{"formula": "RbAcGeO4", "sg": "P21/m", "xc": "r²SCAN", "CBM effective mass [m₀]": 0.43}
{"formula": "Zn4MgY5", "sg": "P4/mmm", "xc": "r²SCAN", "Y 4d contribution to N(EF) in states per eV per Y atom": 1.50, "Zn 3d contribution to N(EF) in states per eV per Zn atom": 0.026}